Al in Fm-3m, randomly placed I atoms on Al sites, 5.8 per 100 lattice sites, atoms at rest, averaged over directions
functional: r2SCAN + Kubo-Greenwood on PBEsol geometries
remark: the lattice partly rebuilt itself on relaxing; a cell changed shape, which a film might not allow
ρ_res: 30.8 uOhm cm
ratio of residual resistivity ρ_0 to defect content: 5.3 μΩ cm per % of sites

Ru54Al36O10 in the amorphous state, liquid-quenched, without atomic vibrations
functional: r2SCAN + Kubo-Greenwood on PBEsol geometries
remark: this method missed its lab check on glasses; its elements have begun to separate, so it may depend on the cell's size; a learned potential made the glass
electrical resistivity in the T → 0 limit: 209 uOhm cm

ScAl3 in Pm-3m, #221, randomly distributed substitutional Si on Al sites, mean over directions with stationary atoms, defect-to-lattice-site ratio 12.0:100, or 16% of the aluminum positions
functional: r2SCAN + Kubo-Greenwood on PBEsol geometries
ρ_res: 20.0 uOhm cm
ratio of residual resistivity ρ_0 to defect content: 1.7 μΩ cm per % of sites

Ru in P63/mmc, #194, randomly distributed substitutional Mn on Ru sites, defect-to-lattice-site ratio 12.0:100, initial spin moments aligned parallel, no thermal displacements, directional average, majority and minority spin channels as parallel resistors
functional: r2SCAN + Kubo-Greenwood on PBEsol geometries
remark: spin mixing could raise it; functionals differ widely on it; some moments ended antiparallel, which may not be the lowest order; this functional tends to overestimate metals' moments
ρ_res: 26.5 uOhm cm
ratio of residual resistivity ρ_0 to defect content: 2.2 μΩ cm per % of sites